Calculations on I incorporated on the Cl sublattice (I_Cl) in Cl6 Fr2 Pt1 (#225) (1 in every 24 substituted) with DFT-HSE06 (remark: doubtful: it includes the strain energy of another functional's geometry) yield a substitution energy of 0.62 eV.
With DFT-PBEsol, we obtain for a (010) film of TiSiO4 (about 9 Å thick (on the ordered crystal's own axes), with S for the outermost O) a valence band maximum below the vacuum level of 6.50 eV.